First-principles data

An O atom (bonded to 2 In and 1 Ga; 3.09 Å from the defect) at an O vacancy holding one H (charge -1; as H on metal; the missing O was bonded to 2 In and 2 Zn; nearest metals Zn at 1.8 Å, In at 2.1 Å, Zn at 2.1 Å, In at 2.4 Å and Ga at 3.3 Å) in melt-quenched amorphous InGaZnO4 (quench rate 270 K/ps) was studied in r2SCAN (remark: not checked against measurements; a learned potential made the glass; it may ionize in a larger cell; metals trap two of the electrons, and in HSE06 such forms are almost never as stable as charge +1; without the cell's charged background, about 0.2 eV higher per unit of positive charge; with the core hole its sign may differ), where its initial-state O 1s binding-energy shift (relative to its element's mean in the defect-free film) equals -0.71 eV and its initial-state O 1s binding-energy shift (relative to the same atom without the defect) equals 0.09 eV.